DFT results

- Zn4GeSiO8 (space group I-4): LAK (remark: doubtful: it includes the strain energy of another functional's geometry) enthalpy of formation -2.11 eV per atom
- InAlN₂ (space group P6̄m2, No. 187): PET-OMat-S (machine-learned potential) enthalpy of formation -0.33 eV per atom
- Hf₃Ta₅Si₈ (space group Pm, No. 6): DFT-PBE enthalpy of formation -0.54 eV per atom
- TaHfC2 (space group P-6m2): DFT-PBE enthalpy of formation -0.68 eV per atom